First-principles data

formula  case  theory  remark  log10 uptake rate on Cu(111) minus log10 uptake rate on AlN at 150 °C  log10 uptake rate on Cu(111) minus log10 uptake rate on AlN at 250 °C  log10 uptake rate on Cu(111) minus log10 uptake rate on AlN at 350 °C
bare Cu(111) vs. AlN(0001) with θ(NH2) = 0.75 and θ(NH3) = 0.25 per top Al atom  initial uptake of HfI4 with no inhibitor, precursor partial pressure 10 Pa  transition-state theory on rev-vdW-DF2//r2SCAN+rVV10 (no better than guessing on published processes)  this method missed its lab check on sticking probabilities; first steps on ideal surfaces, not a film's selectivity; this approach missed its lab check on selectivity; uptake on Cu(111) may be too high  0.0  0.0  -0.8